| Formula | Symmetry | Case | Method | Remark | Result |
|---|---|---|---|---|---|
| tetragonal Ir2La2Ca | P4/mbm | - | DFT-r2SCAN | - | main component Vzz of the EFG tensor at Ir 7.24 ×10²¹ V/m²; iridium electric field gradient (EFG) asymmetry parameter 0.67; abs(CQ) for Ir 143 MHz; highest Ir NQR frequency 76.6 MHz |
| orthorhombic CuCa2Ge6 | Amm2 | - | DFT-r2SCAN | - | luminous transmittance T_lum for a 10 nm thin film 24 % |
| monolayer GeS on Ti(10-11) | - | - | r2SCAN+rVV10 | the sheet didn't stay whole | vertical distance between the monolayer and the surface 1.689 Å |
| monoclinic calcium phosphide | C2/m | - | r2SCAN with spin–orbit coupling | - | intrinsic electrical conductivity divided by the relaxation time at 900 K 4.5e-05 ×10¹⁸ per Ω m s |
| monoclinic Nb2Ca4O9 | P21/c | F_O center, 4e (0.17, 0.17, 0.55) | r2SCAN with HSE06 band edges | further charges may be stable | (1+/0) CTL below the CBM 0.56 eV |
| tetragonal CuIrMg4 | I422 | - | DFT-r2SCAN | - | lowest volume plasmon energy Ep 10.07 eV |
| monoclinic Ir2La2Ge | C2/c | - | DFT-r2SCAN | - | main component Vzz of the EFG tensor at Ir 38.6 ×10²¹ V/m²; iridium electric field gradient (EFG) asymmetry parameter 0.73 |
| tetragonal AuPd6Ta | P4/mmm | - | DFT-r2SCAN | - | abs(CQ) for Au 55.4 MHz; highest Au NQR frequency 27.7 MHz |
| Ti3Rh2Au | P4/mmm | - | r2SCAN with spin–orbit coupling | - | magnetocrystalline anisotropy constant 0.33 MJ/m³; magnetic anisotropy ΔE 0.096 meV per magnetic atom; magnetic anisotropy field HK 3.6 T; hardness parameter κ 2.81; theoretical limit of the magnetic energy product (BH)_max 10 kJ/m³ |
| SrRuIrSi2 | I-4m2 | - | DFT-r2SCAN | - | abs(CQ) for Ru 42.6 MHz; highest Ru NQR frequency 12.8 MHz; main component Vzz of the EFG tensor at Ir 17.6 ×10²¹ V/m²; iridium electric field gradient (EFG) asymmetry parameter 0.00; abs(CQ) for Ir 347 MHz; highest Ir NQR frequency 173 MHz |
| tetragonal Ti2ScYGe2 | P4mm | - | DFT-r2SCAN | - | Curie–Weiss θ 195 K; maximum spin wave speed c_max 11 km s⁻¹ |
| trigonal IrSrTeO6 | P312 | - | DFT-r2SCAN | - | Sr RMS displacement per axis at 0 K 0.041 Å; Ir RMS displacement per axis at 0 K 0.027 Å; Te RMS displacement per axis at 0 K 0.030 Å; O RMS displacement per axis at 0 K 0.056 Å |
| tetragonal PtTiHf2 | P4/mmm | - | DFT-r2SCAN | - | main component Vzz of the EFG tensor at Pt -31.9 ×10²¹ V/m²; platinum electric field gradient (EFG) asymmetry parameter 0.00 |
| monoclinic silica | P21/c | - | DFT-r2SCAN | - | Si RMS displacement per axis at 0 K 0.044 Å; O RMS displacement per axis at 0 K 0.064 Å |
| orthorhombic Zn5Ir2La | Immm | - | DFT-r2SCAN | - | main component Vzz of the EFG tensor at Ir 5.51 ×10²¹ V/m²; iridium electric field gradient (EFG) asymmetry parameter 0.58 |
| rhombohedral TiHg3O2F6 | R-3m | - | r2SCAN+rVV10 | - | main component Vzz of the EFG tensor at Hg -47.9 ×10²¹ V/m²; mercury electric field gradient (EFG) asymmetry parameter 0.08; abs(CQ) for Hg 449 MHz; highest Hg NQR frequency 225 MHz |